Ga–P bond cleavage in Ga(OH)2(H2O)-PH2 (a cluster model of GaP) by OH⁻ in aqueous solution, hydrolysis in 1 M etchant with 3 extra explicit solvent waters by LC-ωPBE-D3(BJ)/SMD//B3LYP-D4 (remark: this method missed its lab check; the metal has fewer neighbors than in many solids, so may react far more easily than its film; the metal may hold too few waters; ωB97M-V's barriers on metals are below measured ones) => Gibbs energy barrier at 25 °C (largest rise from the reactants or any minimum reached first) 93.6 kJ/mol, log10 of the Eyring rate per bond in s⁻¹ (25 °C, 1 mol/L of etchant) -3.6
Si–O bond cleavage in Si(OH)3-OSiH3 (a cluster model of SiO2) by HF in aqueous solution, 6 added explicit waters, c(etchant) = 1 mol/L, along the associative path by PBE0-D3(BJ)/SMD//B3LYP-D4 (remark: this method missed its lab check) => Gibbs energy barrier at 25 °C (largest rise from the reactants or any minimum reached first) 59.6 kJ/mol, log10 of the Eyring rate per bond in s⁻¹ (25 °C, 1 mol/L of etchant) 2.3
aqueous cleavage of the Si-N bond of Si(NHSiH3)2F-NHSiH3 (a cluster model of silicon nitride) by water (helped by NH4⁺), 3 added explicit waters, c(etchant) = 1 mol/L, along the associative path by r2SCAN-D4/SMD//B3LYP-D4 (remark: this method missed its lab check; ωB97M-V's Si-N barriers are far below those from measured etch rates) => Gibbs energy barrier at 25 °C (largest rise from the reactants or any minimum reached first) 61.7 kJ/mol, log10 of the Eyring rate per bond in s⁻¹ (25 °C, 1 mol/L of etchant) 2.0
Si–N bond cleavage in the silicon oxynitride cluster model Si(NHSiH3)(OSiH3)(OH)-NHSiH3 by F⁻ in aqueous solution, 3 added explicit waters, c(etchant) = 1 mol/L, along the associative path by PBE0-D3(BJ)/SMD//B3LYP-D4 (remark: this method missed its lab check; ωB97M-V's Si-N barriers are far below those from measured etch rates) => Gibbs energy barrier at 25 °C (largest rise from the reactants or any minimum reached first) 65.7 kJ/mol, log10 of the Eyring rate per bond in s⁻¹ (25 °C, 1 mol/L of etchant) 1.3